Calculated properties

t-ZrO2 (101) slab in vacuum (P42/nmc, 6 cation layers), Miller indices based on a 3.6 × 3.6 × 5.2 Å unit cell, unpassivated, 1 Sr_Zr + 1 V_O per 45 Å² cell, Sr in the surface cation layer by r²SCAN+rVV10 (remark: this method missed its lab check; the doped film is only metastable with the dopants in the middle) => segregation energy from the film's middle (negative if favorable) -1.989 eV per Sr
germanium, substitutional Ag impurity by DD-RSH-CAM (remark: an unsure finite-size correction; unreliable, as a larger cell changes the relaxation energy greatly; this method missed its lab check on levels) => average phonon energy ⟨ħω⟩ for electron trapping at a defect of charge 0 23 meV
gas-phase electron-impact dissociative ionization e + ZnHCl → ZnCl⁺ + H + 2e by r²SCAN-D4//ωB97X-D3(BJ) (remark: not checked against measurements) => thermochemical threshold at 0 K 12.47 eV
polar orthorhombic (Pca21) HfO2 with Ba on 3.12% of the cation sites and compensating vacancies on 1.56% of the O sites, (001) film at +1% biaxial strain, one quasi-random Hf31BaO63 cell, uniform polarization reversal with the polar and spacer layers swapping roles by DFT-r2SCAN (remark: the same calculation in r2SCAN+rVV10 missed its lab check; real films switch at far lower fields) => Ec,int from the path's maximum slope, forward direction 17.9 MV/cm, ideal coercive field from the steepest point of the switching energy profile, backward 10.8 MV/cm
clean (111) surface of copper, reaction C2H3O2* + H2 → AcOH + H* at a full inhibitor layer of acetic acid (bound by AcOH → C2H3O2* + ½ H2; 6.7 per nm²), cell footprint 1.48 nm² by optB88-vdW//r²SCAN+rVV10 (remark: r2SCAN+rVV10 missed its lab check on layers' densities and losses) => energy of the separated products relative to the separated reactants, with surface annealing 0.72 eV
tetragonal BaTiO3 (P4mm), interstitial H, in the growth that favours it most, with chemical potentials relative to the elements of -0.71 eV for H by r²SCAN with HSE06 band edges (remark: the perfect host is probably unstable at 0 K; a lower state may be missing; not checked against measurements) => charge-state +1 formation energy (EF at the VB maximum) -1.41 eV, formation energy with the Fermi level at midgap 0.24 eV
wurtzite GaN doped with 16.7% La on the cation sites, (0001)-oriented film at -3% biaxial strain, single Ga40La8N48 special quasirandom structure, monodomain by r²SCAN+rVV10 (remark: not checked against measurements) => 33 component of the piezoelectric stress tensor e 0.49 C/m2, 31 component of the piezoelectric stress tensor e -0.75 C/m2, 15 component of the piezoelectric stress tensor e -0.66 C/m2, e31,f -0.93 C/m2
polar orthorhombic (Pca21) Hf0.5Zr0.5O2 with Ce on 6.25% of the cation sites, (001) film at -3% biaxial strain, one quasi-random Hf15Zr15Ce2O64 cell, single domain, axis 1 the long one and 3 along the polarization as counted from fluorite by DFT-PBEsol (remark: not checked against measurements) => 31 component of the piezoelectric stress tensor e -0.53 C/m2, 32 component of the piezoelectric stress tensor e -1.74 C/m2, 15 component of the piezoelectric stress tensor e 0.09 C/m2, 24 component of the piezoelectric stress tensor e 0.94 C/m2
4H-carborundum, As dopant on a Si site adjacent to a F dopant on a C site, most favourable atomic arrangement for each defect charge by DD-r²SCAN (remark: not checked against measurements) => lowest principal elastic dipole moment at charge +1 and EF = Ev (positive sign: defect expands the lattice) 5.3 eV, P2 (principal elastic dipole components ordered P1 ≤ P2 ≤ P3, positive = expansive), q = +1, EF = E_VBM 13.3 eV, largest elastic dipole eigenvalue at charge +1, Fermi energy at the valence-band maximum (positive if the lattice expands) 20.1 eV
cubic molybdenum (Im-3m), Mo self-interstitial, Mo-Mo dumbbell on the Mo site, approximately along ⟨22-1⟩ by DFT-r2SCAN => defect relaxation volume (108-site supercell) 24.3 Å³, formation vibrational entropy 10.9 k_B, Bader charge of the Mo interstitial -0.22 e
polar Pca2₁ phase of ZrO2 with 3.12 cat.% Nb and N on 1.56% of anion sites, fully relaxed, one Zr31NbO63N SQS, uniform switching through the tetragonal P4_2/nmc structure by r²SCAN+rVV10 => volume per cation site at the transition state 33.93 Å³, theoretical band-gap energy (at the transition state) 3.8 eV
elemental silicon, substitutional Sb impurity adjacent to a N interstitial defect, charge +1, spin 1/2, about Cs symmetry, nucleus: Sb with 4 Si at 2.57 to 2.67 Å, part of the defect, 3.32 Å from the atom with the most spin by DD-PBE0 on HSE06 geometries (remark: sensitive to the k-mesh; the isotropic part lacks core polarization) => ¹²¹Sb isotropic hyperfine parameter a 713 MHz, anisotropic ¹²¹Sb hyperfine constant b (A∥ = a + 2b) -24.4 MHz
tetragonal rutile stannic oxide, Al dopant on a Sn site adjacent to a Sb dopant on a Sn site, charge 0, atom: Sb with 6 O at 1.99 to 2.03 Å, part of the defect by DFT-r2SCAN => ground-state Bader charge of Sb 3.03 e
aqueous species Hg(NH3)(OH)(H2O)2⁺, distorted seesaw, singlet by B3LYP-D4/C-PCM with no outer waters => highest vibrational wavenumber in the harmonic approximation 3845 cm-1
the gas-phase reaction Si3H8 + NH3 → SiH2(SiH3)(NH2) + SiH4 by transition-state theory on ωB97M(2)//PBE0-D3(BJ) (remark: not checked against measurements; the barrier from the reactants' complex may be much higher) => log10 of the pseudo-first-order rate constant in s⁻¹ at 100 Pa of co-reactant and 200 °C -14.8, log10 of the pseudo-first-order rate constant in s⁻¹ at 100 Pa of co-reactant and 300 °C -11.7, log10 of the pseudo-first-order rate constant in s⁻¹ at 100 Pa of co-reactant and 400 °C -9.5
hydroxylated α-cristobalite SiO2(101) with 4.9 single silanols per nm², reaction O-Co(C5H5)* + H2O → O-Co(OH)* + CpH (co-reactant's ligand exchange; following O-H* + CoCp2 → O-Co(C5H5)* + CpH; the grafted Co is bonded to one O and one OH of the surface), cell cross-section 1.63 nm² parallel to the surface by r²SCAN+rVV10 (remark: the reference surface isn't in its lowest form; the reference surface relaxed to a lower form) => Bader partial charge of the reacting cobalt atom at the transition state 1.30 e, Bader partial charge of the reacting oxygen atom at the transition state -1.19 e, Bader partial charge of the reacting hydrogen atom at the transition state 0.40 e
the gas-phase dissociative ionization e⁻ + GaH2(NH2) → GaH2⁺ + NH2 + 2 e⁻ by PBE0-D3(BJ)//ωB97X-D3(BJ) (remark: not checked against measurements) => thermochemical threshold at 0 K 10.90 eV
dicobalt hexacarbonyl tert-butylacetylene adsorbed on amorphous InGaZnO4 with 6.9 OH per nm², molecularly adsorbed at 0.43 per nm² by r²SCAN+rVV10 (remark: one small patch, and a learned potential made the glass; the surface is metastable, as it has a lower form) => distortion energy of the surface on adsorption 0.04 eV, ΔE_def of the adsorbate 0.04 eV, interaction energy between the distorted adsorbate and distorted surface -1.10 eV, non-local dispersion part of the adsorption energy -0.65 eV
the gas-phase oxidative addition RhCl(CO) + SiH2Cl2 → RhH(SiHCl2)Cl(CO) by ωB97X-D3(BJ) => transition-state entropy at 298 K and 1 bar (relative to the separated reactants, triplet path, step 2 of 2) -143.8 J/(mol K), zero-point contribution to the transition-state enthalpy (relative to the separated reactants, triplet path, step 2 of 2) -6.3 kJ/mol
a-Ta2O5 (4.7 OH/nm²), bis(ethylcyclopentadienyl)ruthenium adsorbed on a full inhibitor layer of (dimethylamino)trimethylsilane (bound by SiMe3(NMe2) + H* → SiC3H9* + C2H7N; 3.9 per nm²), 1.27 nm² supercell, gas pressure 10 Pa by transition-state theory on rev-vdW-DF2//r²SCAN+rVV10 (remark: not checked against measurements; crowded by its periodic images; one patch of a glass that a learned potential made; the slab has a lower form; with estimated vibrations) => log10 θ_mol,eq (fractional, non-reactive) at 250 °C -8.0
gas-phase reaction SiEtF3 → SiHF3 + C2H4 by transition-state theory on ωB97M-V//PBE0-D3(BJ) (remark: not checked against measurements) => common logarithm of the unimolecular rate coefficient in the high-pressure limit (s⁻¹), 200 °C -26.9, common logarithm of the unimolecular rate coefficient in the high-pressure limit (s⁻¹), 300 °C -20.0, common logarithm of the unimolecular rate coefficient in the high-pressure limit (s⁻¹), 400 °C -15.1
Au on Pd's site in amorphous Pd78Cu6Si16, mean over sites by PBEsol on r²SCAN geometries (remark: not checked against measurements; a learned potential made the glass) => E_sub with μ_Au and μ_Pd set to the bulk elements 0.31 eV
gas-phase silylation reaction WF6 + Si2H6 → W(SiH3)F5 + SiH3F by PBE0-D3(BJ)//ωB97X-D3(BJ) (remark: not checked against measurements) => enthalpy of activation at 298 K (singlet pathway, from separated reactants) 189.8 kJ mol⁻¹
isolated system of one neutral zinc atom and one neutral tungsten atom, lowest state found, referenced to the free atoms by scalar-relativistic ωB97M-V (remark: not checked against measurements) => energy relative to the separated atoms at R = 0.35 Å 7795.9 eV, energy relative to the separated atoms at R = 0.4 Å 5257.1 eV, energy relative to the separated atoms at R = 0.45 Å 3676.7 eV, energy relative to the separated atoms at R = 0.5 Å 2640.3 eV, energy relative to the separated atoms at R = 0.6 Å 1407.4 eV, energy relative to the separated atoms at R = 0.7 Å 763.8 eV